Computed values

* YPt<sub>2</sub>Pd in P4/mmm, No. 123, neutral Y-site vacancy, 32-atom supercell: DFT-HSE06 density of electronic states g(E) within roughly 0.4 eV on either side of the Fermi level 0.600 states/eV per atom
* SrMgZn2Ge2 in P-3m1, neutral Ge vacancy, 24-atom cell: DFT-PBEsol density of electronic states g(E) within roughly 0.4 eV on either side of the Fermi level 0.240 states/eV per atom
* Sc<sub>4</sub>Hf<sub>3</sub>ZrN<sub>8</sub> in R-3m, No. 166: r²SCAN+SOC density of electronic states g(E) within roughly 0.4 eV on either side of the Fermi level 0.223 states/eV per atom
* Hf<sub>3</sub>ZrC<sub>4</sub> in Pm-3m, No. 221, neutral C-site vacancy (next to 4 Hf and 2 Zr), 32-atom supercell: r²SCAN+SOC density of electronic states g(E) within roughly 0.4 eV on either side of the Fermi level 0.174 states/eV per atom
* Mo3Ni2N in P4132: DFT-PBEsol (remark: doubtful: the average over energy may be far from the value at the Fermi level itself, and can even change the other way) density of electronic states g(E) within roughly 0.4 eV on either side of the Fermi level 0.631 states/eV per atom
* SrPt<sub>2</sub>Zn<sub>4</sub> in P4<sub>2</sub>/mnm, No. 136: r²SCAN+SOC density of electronic states g(E) within roughly 0.4 eV on either side of the Fermi level 0.280 states/eV per atom
* NiAl<sub>12</sub> in Im-3, No. 204: BEEF-vdW density of electronic states g(E) within roughly 0.4 eV on either side of the Fermi level 0.399 states/eV per atom
* HfLi<sub>3</sub>AuHg in P3m1, No. 156: DFT-HSE06 density of electronic states g(E) within roughly 0.4 eV on either side of the Fermi level 0.440 states/eV per atom
* Cs<sub>2</sub>TaBr<sub>6</sub> in Fm-3m, No. 225, neutral interstitial O atom, 36-atom supercell: DFT-r2SCAN density of electronic states g(E) within roughly 0.4 eV on either side of the Fermi level 0.603 states/eV per atom
* BaUTe<sub>4</sub> in C2/m, No. 12: DFT-PBEsol density of electronic states g(E) within roughly 0.4 eV on either side of the Fermi level 1.166 states/eV per atom, spin polarization P close to the Fermi level 86.69 %, largest on-site spin moment 2.053 Bohr magnetons
* AgCu<sub>2</sub> in I4/mmm, No. 139, neutral Cu-site vacancy, 27-atom supercell: DFT-r2SCAN density of electronic states g(E) within roughly 0.4 eV on either side of the Fermi level 0.267 states/eV per atom
* Ni5InTe in P4/mmm, neutral Ni vacancy (12-fold site), 28-atom cell: r²SCAN+rVV10 density of electronic states g(E) within roughly 0.4 eV on either side of the Fermi level 0.563 states/eV per atom
* CaYPd<sub>6</sub> in P-6m2, No. 187, neutral interstitial H atom, 24-atom supercell: DFT-r2SCAN density of electronic states g(E) within roughly 0.4 eV on either side of the Fermi level 0.567 states/eV per atom
* Mn7YO12 in Im-3: DFT-HSE06 (remark: not the ground state) density of electronic states g(E) within roughly 0.4 eV on either side of the Fermi level 0.110 states/eV per atom, spin polarization P close to the Fermi level 100 %, largest on-site spin moment 3.646 Bohr magnetons
* Hf<sub>4</sub>InTe<sub>8</sub> in R-3m, No. 166, neutral Hf-site vacancy (site 2 of 2), 26-atom supercell: MS1 density of electronic states g(E) within roughly 0.4 eV on either side of the Fermi level 0.370 states/eV per atom
* WRhPt<sub>3</sub>Ni in Cmcm, No. 63: TM density of electronic states g(E) within roughly 0.4 eV on either side of the Fermi level 1.067 states/eV per atom
* Cu3Au-type Ni<sub>3</sub>In: BLYP density of electronic states g(E) within roughly 0.4 eV on either side of the Fermi level 1.096 states/eV per atom, spin polarization P close to the Fermi level -29.26 %, largest on-site spin moment 0.241 Bohr magnetons
* Pt<sub>6</sub>CuIn in P4/mmm, No. 123, neutral Pt-site vacancy (next to 4 Cu and 8 Pt), 32-atom supercell: DFT (LDA) (remark: doubtful: the average over energy may be far from the value at the Fermi level itself, and can even change the other way) density of electronic states g(E) within roughly 0.4 eV on either side of the Fermi level 0.851 states/eV per atom
* Zr2SbP in P63/mmc: DFT-PBEsol density of electronic states g(E) within roughly 0.4 eV on either side of the Fermi level 0.302 states/eV per atom
* V<sub>4</sub>Mo<sub>2</sub>MnFe in Pmm2, No. 25: PBEsol+SOC (remark: doubtful: the average over energy may be far from the value at the Fermi level itself, and can even change the other way) density of electronic states g(E) within roughly 0.4 eV on either side of the Fermi level 0.767 states/eV per atom
* WRh7 in Fm-3m: r²SCAN+rVV10 density of electronic states g(E) within roughly 0.4 eV on either side of the Fermi level 1.028 states/eV per atom
* TaNbW<sub>2</sub> in Pmmm, No. 47, neutral Ta-site vacancy, 32-atom supercell: DFT-PBEsol density of electronic states g(E) within roughly 0.4 eV on either side of the Fermi level 0.715 states/eV per atom
* RhCoZnAl in F-43m, No. 216, neutral Zn-on-Co antisite defect, 32-atom supercell: DFT-PBEsol density of electronic states g(E) within roughly 0.4 eV on either side of the Fermi level 0.428 states/eV per atom
* NbMoS<sub>3</sub>Se in P1, No. 1, substitutional Sb on the Se site, 1/6 substitution: rVV10 density of electronic states g(E) within roughly 0.4 eV on either side of the Fermi level 0.490 states/eV per atom